compound, case, method, remark, result
"Si(100)-(2×1), with one Cl on each dimer atom", "etch step (*Si)SiCl3 + HCl(g) → *SiH + SiCl4(g) (HCl breaking the last Si-Si back bond; once the site has reacted with 2 HCl), 1.18 nm² cell", r2SCAN+rVV10, includes the strain of a crowded layer; other bonds change too, zero-point correction to the activation barrier (from the adsorbed state) -0.06 eV; zero-point correction to the transition-state energy (relative to the separated reactants) -0.04 eV; zero-point correction to the reaction energy (from the separated reactants to the separated products) 0.05 eV
α-cristobalite SiO2(101) with 4.9 single silanols per nm², "reaction Hf-O-H* + AlMe3 → Hf-O-AlMe2* + CH4 (next cycle's ligand exchange; following O-H* + HfCl4 → O-HfCl3* + HCl and then O-HfCl3* + H2O → O-HfCl2(OH)* + HCl and then O-HfCl2(OH)* + H2O → O-HfCl(OH)2* + HCl and then O-HfCl(OH)2* + H2O → O-Hf(OH)3* + HCl; the grafted Hf is bonded to one O and one OH of the surface), 1.63 nm² cell", r2SCAN+rVV10, -, zero-point correction to the activation barrier (from the adsorbed state) -0.12 eV; zero-point correction to the transition-state energy (relative to the separated reactants) -0.02 eV; zero-point correction to the adsorption energy before reaction 0.10 eV; zero-point correction to the reaction energy (from the separated reactants to the separated products) 0.05 eV